First-principles data

- orthorhombic K₄LiGaO₄ [I222, No. 23], temperature: 300: Boltzmann equation in PET-MAD, on a structure that the potential relaxed and DFT didn't mean lattice thermal conductivity at 300 K by the Boltzmann equation in a learned potential 1.06 W/(m K), lattice thermal conductivity in its best direction at 300 K by the Boltzmann equation in a learned potential 1.33 W/(m K), lattice thermal conductivity in its worst direction at 300 K by the Boltzmann equation in a learned potential 0.84 W/(m K), ratio of the best direction's lattice thermal conductivity to the worst's at 300 K by the Boltzmann equation in a learned potential 1.59, mean lattice thermal conductivity with one isotope of each element at 300 K by the Boltzmann equation in a learned potential 1.07 W/(m K), mean width of the phonons, as a share of their frequency, at 300 K by the Boltzmann equation in a learned potential 7.3 %
- tetragonal LaLuO₂Te [P4/nmm, No. 129], temperature: 300: Boltzmann equation in PET-MAD, on a structure that the potential relaxed and DFT didn't mean lattice thermal conductivity at 300 K by the Boltzmann equation in a learned potential 7.11 W/(m K), lattice thermal conductivity in its best direction at 300 K by the Boltzmann equation in a learned potential 9.86 W/(m K), lattice thermal conductivity in its worst direction at 300 K by the Boltzmann equation in a learned potential 1.62 W/(m K), ratio of the best direction's lattice thermal conductivity to the worst's at 300 K by the Boltzmann equation in a learned potential 6.10, mean lattice thermal conductivity with one isotope of each element at 300 K by the Boltzmann equation in a learned potential 7.23 W/(m K), mean width of the phonons, as a share of their frequency, at 300 K by the Boltzmann equation in a learned potential 1.3 %
- orthorhombic NaZn₂InTe₄ [Pmn2₁, No. 31], temperature: 300: Boltzmann equation in PET-MAD, on a structure that the potential relaxed and DFT didn't mean lattice thermal conductivity at 300 K by the Boltzmann equation in a learned potential 1.77 W/(m K), lattice thermal conductivity in its best direction at 300 K by the Boltzmann equation in a learned potential 2.01 W/(m K), lattice thermal conductivity in its worst direction at 300 K by the Boltzmann equation in a learned potential 1.48 W/(m K), ratio of the best direction's lattice thermal conductivity to the worst's at 300 K by the Boltzmann equation in a learned potential 1.36, mean lattice thermal conductivity with one isotope of each element at 300 K by the Boltzmann equation in a learned potential 1.79 W/(m K), mean width of the phonons, as a share of their frequency, at 300 K by the Boltzmann equation in a learned potential 1.8 %
- ZrNI [P42/nmc], temperature: 300: Boltzmann equation in PET-MAD, on a structure that the potential relaxed and DFT didn't mean lattice thermal conductivity at 300 K by the Boltzmann equation in a learned potential 6.95 W/(m K), lattice thermal conductivity in its best direction at 300 K by the Boltzmann equation in a learned potential 10.23 W/(m K), lattice thermal conductivity in its worst direction at 300 K by the Boltzmann equation in a learned potential 0.37 W/(m K), ratio of the best direction's lattice thermal conductivity to the worst's at 300 K by the Boltzmann equation in a learned potential 27.70, mean lattice thermal conductivity with one isotope of each element at 300 K by the Boltzmann equation in a learned potential 6.99 W/(m K), mean width of the phonons, as a share of their frequency, at 300 K by the Boltzmann equation in a learned potential 2.2 %